DFT results

Crystal & Case & Method & Remark & Result \\
\hline
amorphous In2O3 & O atom (neighbours In at 2.11 Å (which has 5 O), In at 2.19 Å (6 O), In at 2.31 Å (6 O), In at 2.34 Å (6 O), In at 2.62 Å (6 O); 2.44 Å from the defect) at an O vacancy (charge +2; the missing O was bonded to 3 In; nearest metals In at 2.2 Å, In at 2.3 Å, In at 2.4 Å, In at 3.1 Å and In at 3.2 Å) & HSE06 on r2SCAN geometries & such values missed their lab check; a learned potential made the glass; the sign means little, as η is near 1 & NQCC C_Q for ¹⁷O 2.18 MHz; EFG asymmetry parameter η 0.91 \\
non-crystalline In-Ga oxide of metal composition In:Ga = 1:1 & O atom (bonded to 2 In and 2 Ga at 1.88 to 2.45 Å), defect-free quenched configuration #7 & r2SCAN with semicore states & such values missed their lab check; a learned potential made the glass & NQCC C_Q for ¹⁷O 3.01 MHz \\
a-In–Ga–Zn–O with cation ratio In:Ga:Zn = 2:3:1 & O atom (bonded to 2 In and 2 Zn; 2.46 Å from the defect) at interstitial H (charge -1; as H on metal; nearest metals Zn at 1.7 Å, Ga at 2.0 Å, In at 2.2 Å, In at 2.3 Å and Zn at 2.9 Å) & HSE06 on r2SCAN geometries & such values missed their lab check; a learned potential made the glass; usually not the lowest form at this charge & NQCC C_Q for ¹⁷O 1.81 MHz \\
a-In–Ga–Zn–O with cation ratio In:Ga:Zn = 1:4:1 & O atom (bonded to 1 In, 1 Ga and 2 Zn at 1.97 to 2.30 Å), defect-free quenched configuration #6 & r2SCAN with semicore states & such values missed their lab check; a learned potential made the glass & NQCC C_Q for ¹⁷O -1.99 MHz \\
non-crystalline In-Zn oxide of metal composition In:Zn = 2:1 & O atom (bonded to 2 In and 2 Zn at 1.97 to 2.23 Å), defect-free quenched configuration #7 & LAK on r2SCAN geometries & such values missed their lab check; a learned potential made the glass & NQCC C_Q for ¹⁷O 2.37 MHz \\
amorphous In-Ga-Zn oxide (In:Ga:Zn = 2:1:1) & O atom (bonded to 2 Ga and 1 Zn; 3.43 Å from the defect) at interstitial H (charge +1; as a hydroxyl; nearest metals Ga at 2.4 Å, Ga at 2.6 Å, Ga at 2.8 Å, In at 3.1 Å and Zn at 3.1 Å) & HSE06 on r2SCAN geometries & such values missed their lab check; a learned potential made the glass & NQCC C_Q for ¹⁷O -4.78 MHz \\
non-crystalline In-Ga oxide of metal composition In:Ga = 1:2 & O atom (bonded to 1 In and 2 Ga; 2.66 Å from the defect) at an O vacancy holding two H (charge 0; as two H on metals; the missing O was bonded to 2 In and 1 Ga; nearest metals Ga at 1.9 Å, Ga at 2.7 Å, In at 2.9 Å, Ga at 3.2 Å and In at 3.3 Å) & r²SCAN & such values missed their lab check; a learned potential made the glass & NQCC C_Q for ¹⁷O 5.19 MHz; EFG asymmetry parameter η 0.22 \\
a-In–Ga–Zn–O with cation ratio In:Ga:Zn = 3:2:1 & O atom (bonded to 2 In and 2 Zn; 3.23 Å from the defect) at an O vacancy holding one H (charge -1; as H on metal; the missing O was bonded to 2 In, 1 Ga and 1 Zn; nearest metals Ga at 1.6 Å, In at 2.1 Å, In at 2.2 Å, Zn at 2.9 Å and Zn at 3.0 Å) & LAK on r2SCAN geometries & such values missed their lab check; a learned potential made the glass; it may ionize in a larger cell; metals trap two of the electrons, and in HSE06 such forms are almost never as stable as charge +1 & NQCC C_Q for ¹⁷O 2.55 MHz \\
a-In–Ga–Zn–O with cation ratio In:Ga:Zn = 4:1:1 & O atom (bonded to 2 In and 1 Ga; 3.18 Å from the defect) at interstitial H (charge -1; as H on metal; nearest metals In at 1.8 Å, In at 3.1 Å, In at 3.4 Å, In at 3.5 Å and In at 3.5 Å) & r²SCAN & such values missed their lab check; a learned potential made the glass; usually not the lowest form at this charge; the sign means little, as η is near 1 & NQCC C_Q for ¹⁷O -2.32 MHz; EFG asymmetry parameter η 0.97 \\
non-crystalline Ga-Zn oxide of metal composition Ga:Zn = 1:1 & O atom (bonded to 1 Ga and 3 Zn; 2.99 Å from the defect) at interstitial H (charge -1; as H on metal; nearest metals Zn at 1.6 Å, Zn at 1.8 Å, Ga at 2.9 Å, Zn at 3.2 Å and Zn at 3.3 Å) & r²SCAN & such values missed their lab check; a learned potential made the glass; usually not the lowest form at this charge & NQCC C_Q for ¹⁷O 1.63 MHz; EFG asymmetry parameter η 0.71 \\
amorphous Ga$_2$O$_3$ & O atom (bonded to 3 Ga at 1.84 to 1.89 Å) (the 3rd highest in coupling of 4 such), defect-free quenched configuration #5 & r2SCAN with semicore states & such values missed their lab check; a learned potential made the glass & NQCC C_Q for ¹⁷O 5.89 MHz \\
amorphous In-Ga oxide (In:Ga = 2:1) & O atom (bonded to 2 In and 1 Ga; 3.35 Å from the defect) at two interstitial H from a split H2 (charge 0; as one H on metal and a hydroxyl; the metals nearest to either H are In at 1.8 Å, Ga at 2.6 Å, In at 2.7 Å, In at 2.7 Å and In at 2.8 Å) & LAK on r2SCAN geometries & such values missed their lab check; a learned potential made the glass & NQCC C_Q for ¹⁷O 3.19 MHz \\
a-In–Ga–Zn–O with cation ratio In:Ga:Zn = 1:3:6 & O atom (bonded to 1 In, 2 Ga and 1 Zn; to 1 In, 1 Ga and 2 Zn without the defect; 3.72 Å from the defect) at an O vacancy (charge +2; the missing O was bonded to 2 Ga and 1 Zn; nearest metals Ga at 2.0 Å, Zn at 2.5 Å, Zn at 3.1 Å, Ga at 3.2 Å and Zn at 3.4 Å) & HSE06 on r2SCAN geometries & such values missed their lab check; a learned potential made the glass; includes a lasting rearrangement of the glass & NQCC C_Q for ¹⁷O 2.58 MHz \\
non-crystalline In-Ga oxide of metal composition In:Ga = 1:5 & O atom (bonded to 3 Ga at 1.82 to 2.02 Å), defect-free quenched configuration #8 & r2SCAN with semicore states & such values missed their lab check; a learned potential made the glass & NQCC C_Q for ¹⁷O 3.24 MHz \\
a-In–Ga–Zn–O with cation ratio In:Ga:Zn = 2:1:3 & O atom (bonded to 2 In and 1 Ga; 3.73 Å from the defect) at interstitial H (charge +1; as a hydroxyl; nearest metals Zn at 2.3 Å, Ga at 2.5 Å, Ga at 2.6 Å, In at 2.6 Å and In at 2.9 Å) & HSE06 on r2SCAN geometries & such values missed their lab check; a learned potential made the glass & NQCC C_Q for ¹⁷O 4.41 MHz \\
amorphous In-Ga oxide (In:Ga = 3:1) & O atom (bonded to 2 In and 1 Ga; 3.92 Å from the defect) at interstitial H (charge +1; as a hydroxyl; nearest metals In at 2.5 Å, In at 2.7 Å, In at 2.9 Å, In at 3.2 Å and In at 3.3 Å) & HSE06 on r2SCAN geometries & such values missed their lab check; a learned potential made the glass & NQCC C_Q for ¹⁷O 6.36 MHz \\
non-crystalline Ga-Zn oxide of metal composition Ga:Zn = 2:1 & O atom (neighbours Ga at 1.82 Å (which has 4 O), Ga at 1.91 Å (4 O), Ga at 1.92 Å (4 O); 1.72 Å from the defect) at an O vacancy (charge +2; the missing O was bonded to 2 Ga and 1 Zn; nearest metals Ga at 1.8 Å, Zn at 2.3 Å, Ga at 2.4 Å, Ga at 3.1 Å and Ga at 3.1 Å) & HSE06 on r2SCAN geometries & such values missed their lab check; a learned potential made the glass & NQCC C_Q for ¹⁷O 6.78 MHz; EFG asymmetry parameter η 0.09 \\
non-crystalline In-Zn oxide of metal composition In:Zn = 1:5 & O atom (bonded to 1 In and 3 Zn; 2.77 Å from the defect) at interstitial H (charge +1; as a hydroxyl; nearest metals Zn at 2.3 Å, Zn at 2.4 Å, Zn at 2.5 Å, Zn at 2.6 Å and Zn at 3.1 Å) & r²SCAN & such values missed their lab check; a learned potential made the glass & NQCC C_Q for ¹⁷O 2.02 MHz; EFG asymmetry parameter η 0.48 \\
amorphous In-Ga-Zn oxide (In:Ga:Zn = 3:1:1) & O atom (bonded to 2 In and 1 Ga; 2.15 Å from the defect) at interstitial H (charge -1; as H on metal; nearest metals In at 1.8 Å, In at 1.9 Å, In at 3.1 Å, In at 3.3 Å and Ga at 3.4 Å) & HSE06 on r2SCAN geometries & such values missed their lab check; a learned potential made the glass; usually not the lowest form at this charge & NQCC C_Q for ¹⁷O 4.42 MHz \\
amorphous In-Ga-Zn oxide (In:Ga:Zn = 5:1:6) & O atom (bonded to 1 In and 2 Zn; 3.55 Å from the defect) at an O vacancy (charge 0; the missing O was bonded to 2 In and 2 Zn; nearest metals In at 1.8 Å, In at 1.9 Å, Zn at 2.0 Å, Zn at 2.6 Å and Ga at 3.7 Å) & r²SCAN & such values missed their lab check; a learned potential made the glass & NQCC C_Q for ¹⁷O 2.66 MHz; EFG asymmetry parameter η 0.70 \\
non-crystalline In-Zn oxide of metal composition In:Zn = 5:1 & O atom (bonded to 4 In at 2.21 to 2.23 Å), defect-free quenched configuration #7 & LAK on r2SCAN geometries & such values missed their lab check; a learned potential made the glass; the sign means little, as η is near 1 & NQCC C_Q for ¹⁷O 1.21 MHz \\
non-crystalline Ga-Zn oxide of metal composition Ga:Zn = 1:5 & O atom (bonded to 1 Ga and 3 Zn at 1.85 to 2.22 Å), defect-free quenched configuration #3 & LAK on r2SCAN geometries & such values missed their lab check; a learned potential made the glass & NQCC C_Q for ¹⁷O 2.49 MHz \\
amorphous Ga-Zn oxide (Ga:Zn = 5:1) & O atom (bonded to 2 Ga and 2 Zn; 3.08 Å from the defect) at an O vacancy (charge 0; the missing O was bonded to 3 Ga; nearest metals Ga at 1.2 Å, Ga at 1.7 Å, Ga at 2.6 Å, Ga at 3.1 Å and Ga at 3.1 Å) & LAK on r2SCAN geometries & such values missed their lab check; a learned potential made the glass; includes a lasting rearrangement of the glass & NQCC C_Q for ¹⁷O 2.98 MHz \\
a-In–Ga–Zn–O with cation ratio In:Ga:Zn = 1:1:4 & O atom (bonded to 1 In and 2 Zn; 2.72 Å from the defect) at interstitial H (charge +1; as a hydroxyl; nearest metals Zn at 2.4 Å, Ga at 2.4 Å, Zn at 2.6 Å, In at 2.7 Å and Ga at 3.3 Å) & r²SCAN & such values missed their lab check; a learned potential made the glass; includes a lasting rearrangement of the glass & NQCC C_Q for ¹⁷O 3.76 MHz; EFG asymmetry parameter η 0.80 \\